DFT results

At the r2SCAN ΔSCF on r2SCAN+rVV10 geometries level, a surface Co atom (bonded to 9 Co, and to C and N of the adsorbate; 0.1 Å below the adsorbate-free surface's top heavy atom) beside intact adsorbed benzotriazole on clean Co(0001) surface (adsorption density 1.19 nm⁻²) (remark: its lab check passed, but had no case like this; its calibration, in a metal, may not carry over; about the mean of a spin-split line) shows a core-level Co 2p3/2 binding energy (from the Fermi level, calibrated to one measured line) of 778.22 eV.

According to RPBE ΔSCF on r2SCAN+rVV10 geometries, a surface Co atom (bonded to 7 Si, and to Cl of the adsorbate; 0.5 Å below the adsorbate-free surface's top heavy atom; one of 2 alike) beside intact adsorbed SnCl4 on CoSi2(111) without adsorbates, its outer trilayer consisting of one Co plane between two Si planes (adsorption density 0.91 nm⁻²) (remark: its lab check passed, but had no case like this; partly dissociated, with a bond stretched by over 18%; its calibration, in a metal, may not carry over; at best metastable, as a reacted form is lower) has a core-level Co 2p3/2 binding energy (from the Fermi level, calibrated to one measured line) of 778.30 eV.